Computed values

Q: What does ωB97X-D3(BJ) give for the gas-phase oxidative addition Ir(EtCp)(CO) + HCl → IrH(EtCp)Cl(CO)?
A: The ΔS‡(298 K, 1 bar) from separated reactants on the triplet surface is -151.3 J/(mol K) and the vibrational zero-point energy of the triplet transition state relative to that of the isolated reactants is 2.8 kJ mol⁻¹.

Q: What does LAK on r2SCAN geometries give for an O atom (bonded to 4 In; 3.11 Å from the defect) at an O vacancy (charge 0; the missing O was bonded to 3 In and 1 Zn; nearest metals In at 2.0 Å, In at 2.2 Å, In at 2.5 Å, Zn at 3.3 Å and In at 3.5 Å) in amorphous ternary oxide containing indium and zinc in a mole ratio of 5 to 1 (remark: such values missed their lab check; a learned potential made the glass; it may ionize in a larger cell)?
A: The ¹⁷O NMR quadrupolar coupling parameter C_Q is 3.26 MHz.

Task: estimate the PBEsol result for a single W adatom on Cu(111) with Zr in a quarter of its top layer (remark: the same calculation in r2SCAN+rVV10 missed its lab check on metal adatoms; the adatom is metastable, as it's lower once it enters or rearranges the surface; the added element's arrangement is assumed).
Answer: adsorption energy referenced to the isolated gas-phase atom (negative if bound) -5.071 eV

Q: What does RPBE give for Al GB diffusion in fcc Rh (along the Σ7 (321)[-111] symmetric tilt GB) (remark: the same calculation in r2SCAN missed its lab check)?
A: The energy barrier for migration along [-111] of the pair formed by Al on a Rh site and a Rh vacancy is 0.90 eV, the energy barrier for migration along [1-45] of the pair formed by Al on a Rh site and a Rh vacancy is 0.90 eV, the barrier to aluminum migration by an interstitial or interstitialcy mechanism along [-111] is 1.55 eV and the barrier to aluminum migration by an interstitial or interstitialcy mechanism along [1-45] is 1.88 eV.

Q: What does DD-RSH-CAM give for Pt_{Ti} in rhombohedral TiBaO₃ (remark: a further charge may be stable)?
A: The lowest stable charge state is -2 e.

Q: What does binary-encounter-Bethe (BEB) theory on G0W0 levels//ωB97X-D3(BJ) give for gaseous SiMe3(OAc) (name: (acetato)trimethylsilane) (remark: not checked against measurements)?
A: The electron energy at the ionization cross section maximum is 77 eV.

Task: estimate the HSE06 result for an O atom (bonded to 2 Si at 1.63 to 1.65 Å with an angle of 168°; 5.4 Å from the defect's centre; 0.5 Å into the amorphous Si4O5N2 from the interface) at an N vacancy (charge -1; 1.6 Å into the amorphous Si4O5N2 from the interface) in a stack of Si₄O₅N₂ layer on the (001) surface of silicon (remark: one small model of the interface).
Answer: oxygen partial atomic charge (IAO scheme, ground state) -0.88 e

Q: What does r2SCAN+rVV10 give for isolated Zr atom on defective free-standing ML GaSe (one V_Se, upper face) (remark: this method missed its lab check)?
A: The transition-state energy for penetration relative to the free atom is -2.63 eV, the E_TS for penetration vs. bulk Zr is 3.33 eV and the energy at the top of the pass-through path measured from the adatom state on the pristine monolayer is 2.04 eV.

Q: What does r2SCAN+rVV10 give for the etch step *NH + HBr(g) → Br (held as an anion, near the surface but with no covalent bond to it) + *NH-H (HBr splitting its H-Br bond) on GaN(10-10) with all top-layer Ga and N atoms singly terminated by NH₂ and H, respectively (0.99 nm² supercell) (remark: the saddle covers only a later part of the step; the saddle may be that of another motion)?
A: The zero-point correction to the activation barrier (from the start of the path) is -0.05 eV and the ZPE(TS) − ZPE(separated reactants) is 0.04 eV.

Q: What does harmonic transition-state theory on optB88-vdW//rev-vdW-DF2 give for the reaction AlF3* → AlF2* + F* on Pt(111) (remark: the same calculation in rev-vdW-DF2 missed its lab check on barriers)?
A: The log₁₀ of the forward rate constant k_f (s⁻¹) at 200 °C is -0.6, the log₁₀ of the forward rate constant k_f (s⁻¹) at 300 °C is 1.7, the log₁₀ of the forward rate constant k_f (s⁻¹) at 400 °C is 3.4, the lg(k_rev/s⁻¹) at 300 °C, site-normalised, unit coverages is 12.0 and the reactive sticking coefficient at 300 °C (log10) is -5.0.

Task: estimate the r2SCAN + T-matrix result for Li_{Si} in 3C-SiC [F-43m, No. 216] (uncharged, 3 unpaired e⁻) (remark: not checked against measurements; leaves out scattering by the defect's spin or reorientation; the change in the bonds probably reaches beyond the atoms calculated).
Answer: first (lowest) phonon-scattering resonance frequency, from phase shifts, whether sharp or broad 7.0 THz

Q: What does HSE06-D3(BJ)//r2SCAN+rVV10 give for the reaction Zn(CH3)2(g) → ZnCH3* + CH3* (dissociative adsorption; ZnCH3 goes to the P atom and CH3 to the Ga atom) at two bonded surface atoms (bare Ga and bare P) on bare GaP(110) (1.25 nm² surface cell) (remark: not checked against measurements)?
A: The E_product − E_separated reactants at the lowest-energy site found is -1.73 eV.

Task: estimate the r2SCAN result for Rhᵢ in zinc-blende GaAs [F-43m, No. 216] (N↑ − N↓ equivalent to 1 μB at q = 0 and 0 μB at q = -1) (remark: one vibration describes it poorly; such barriers missed their lab check, and real ones can be far lower).
Answer: classical electron capture barrier at charge 0 from the configuration coordinate diagram 0.03 eV and non-radiative electron-capture barrier by Marcus theory, starting from charge state 0 0.01 eV

Task: estimate the PBEsol on rescaled r2SCAN geometries result for I trapped at a vacancy of Al in TiAlN2 [I41/amd] (I next to 6 N and 1 Ti, one Ti atom moved from its own site to a site of Al) (remark: not checked against measurements; the small cell strains the interstitial, raising its energy; the lone vacancy reconstructs, with one Ti atom moved from its own site to a site of Al).
Answer: ZPE-uncorrected E_bind(I_i–vacancy) with attraction taken as positive 4.59 eV and zero-point-corrected vacancy binding energy E_bind of interstitial I (ZPE from r2SCAN, positive when binding is favorable) 4.60 eV

Q: What does transition-state theory on r2SCAN+rVV10 give for the etch step *TaCl + *Cl → TaCl2(g) (the Ta is an adatom, and takes Cl from the terrace) on Ta(110) with 0.8 Cl/nm² on the terrace (surface unit cell of 1.23 nm²) (remark: not checked against measurements; a higher saddle may lie on the way; the products lie above the transition state)?
A: The base-10 logarithm of the rate constant over the barrier, in s⁻¹, at 25 °C is 7.2, the base-10 logarithm of the rate constant over the barrier, in s⁻¹, at 250 °C is 9.5 and the base-10 logarithm of the rate constant over the barrier, in s⁻¹, at 600 °C is 10.7.

Task: estimate the PBEsol result for interfacial diffusion of Sn at the Cu(111)/Ti(0001) coincidence interface (heterointerface cell of 4:3 surface cells at 30°, Ti lattice strained to fit by -0.6% and -0.6%) (remark: the same calculation in r2SCAN missed its lab check; an idealized interface; may depend on the cell's width).
Answer: activation energy for diffusion along [-101] (including any defect formation energy) 1.21 eV, activation energy for diffusion along [1-21] (including any defect formation energy) 1.21 eV, activation energy in the easiest direction minus the bulk value -0.57 eV and Q_gb,min − Q_bulk + E_seg -0.84 eV